optB86b-vdW gives monoclinic NbRbOI4 (No. 5) a ρ of 4.97 g/cc and a signed distance to the hull of all other phases (positive above) of 11 meV atom⁻¹. r2SCAN gives monoclinic CuAg2BaTe3 (No. 11) a ρ of 6.87 g/cc, a crystal binding energy relative to isolated atoms of 3.26 eV/atom and a D(E_F) of 0.074 per eV per atom.